At the r2SCAN and r2SCAN+rVV10 level, YInTeSe [R3m] shows a maximum polar LO phonon wavenumber of 211 cm^-1.
According to r2SCAN+rVV10, In5AgTe8 [P-42m] (absolute temperature 300 K) has a v_median of heat carriers along the axis of smallest κ of 1.1 km/s and a median lifetime of heat-carrying phonons along the direction of lowest thermal conductivity of 37 ps.
At the r2SCAN+rVV10 and r2SCAN level, Ag3SbSe2S2 [C2] shows an average electronic dielectric constant of 9.81.
At the r²SCAN level, Sn2Ba3 [P43212] shows a refractive index for light polarized perpendicular to the c axis of 4.347 and a refractive index for light polarized along the c axis of 4.308.
At the r²SCAN level, NiAs-type TiSe shows a magnetic moment of 0.00 Bohr magnetons per atom.
According to r2SCAN+U, TiFeSbO6 [P42nm] (absolute temperature 300 K) has a force from third-order IFCs as % of that from second-order IFCs at classical thermal displacements of 14, a percentage contribution of four-phonon processes to the scattering of heat-carrying phonons of 4 and a tunnelling contribution as a percentage of thermal conductivity of 4.
According to r²SCAN, Mn2Ge [P63/mmc] has a direction-averaged coefficient of linear thermal expansion (CLTE) at 300 K of 18.0 ppm/K, a fully quasi-harmonic thermal expansion coefficient at 300 K of 19.9 ppm/K, an electronic part of the thermal expansion of -0.1 ppm/K, an average Gruneisen parameter at 300 K of 1.62, a thermal pressure coefficient γ_V at 300 K of 4.4 MPa/K and a zero-point lattice expansion ΔV/V of 0.68 % of volume.
According to r2SCAN+rVV10, ThSrP2S8 [P42/mbc] has an rms displacement of Sr along c at 298 K of 0.110 Å, a u_rms of Sr perpendicular to c at 298 K of 0.126 Å, an rms displacement of Th along c at 298 K of 0.085 Å, a u_rms of Th perpendicular to c at 298 K of 0.105 Å, an rms displacement of P along c at 298 K of 0.094 Å and a u_rms of P perpendicular to c at 298 K of 0.108 Å.
At the r2SCAN+U level, InCr(BO3)2 [R-3] (at 600 K) shows a lattice component of thermal conductivity (κ_l) of 9.6 W/(m K), a phonon thermal conductivity of the isotopically pure crystal of 9.7 W/(m K), a polycrystalline lattice thermal conductivity (100 nm grain size) of 6.3 W/(m K), a lattice component of thermal diffusivity of 2.6 mm²/s, an isochoric volumetric heat capacity of 3.64 MJ/(m³ K) and a heat-capacity-weighted mean anharmonic linewidth relative to frequency (%) of 1.6.
At the r2SCAN+rVV10 level, Al2SbAs [I-42d] (absolute temperature 300 K) shows a median mean free path (MFP) of heat-conducting phonons of 410 nm, a median v_g of heat-carrying phonons of 2.6 km/s and a median relaxation time of heat-carrying phonons of 140 ps.
According to r²SCAN, SrIr2Ge2 [I4/mmm] has a Sr-projected mean phonon frequency of 124 cm^-1, an Ir-projected mean phonon frequency of 126 cm^-1 and a Ge-projected mean phonon frequency of 203 cm^-1.
At the r²SCAN level, Zn2GeSiN4 [I-42m] (absolute temperature 600 K) shows a frequency ω at which the normalized cumulative κ_L reaches 50% of 81 cm^-1 and a frequency ω at which the normalized cumulative κ_L reaches 90% of 187 cm^-1.
According to r2SCAN+U, CoCaP4O12 [C2/c] has a c_v at 298 K of 0.687 J/g·K.
At the r2SCAN+U level, Na3Mn2SbO6 [C2/m] shows a Na-projected mean phonon frequency of 213 cm^-1, a Mn-projected mean phonon frequency of 192 cm^-1, a Sb-projected mean phonon frequency of 233 cm^-1 and an O-projected mean phonon frequency of 410 cm^-1.
At the HSE06+SOC level, Ti3B4 [Immm] shows an undoped c-axis Seebeck coefficient at 300 K of 4 uV/K, an undoped c-axis Seebeck coefficient at 600 K of 5 uV/K and an undoped c-axis Seebeck coefficient at 900 K of 6 uV/K.
According to r²SCAN, Cd2K2O3 [P21/c] (absolute temperature 300 K) has a frequency at 50% cumulative lattice thermal conductivity for 100 nm grains of 80 cm^-1 and a frequency at 90% cumulative lattice thermal conductivity for 100 nm grains of 369 cm^-1.